According to HSE06, Sr4RuO6 (R-3c) has a frequency of the highest optical mode at Γ calculated with the HSE06 hybrid functional, neglecting LO–TO splitting of 601 cm-1, an IR intensity of the strongest mode (HSE06) of 2172 km/mol per formula unit, a HSE06 total integrated infrared absorption intensity per unit volume of 48.59 km/mol per Å³ and a fraction of the total IR intensity in the strongest line (HSE06) of 28 %.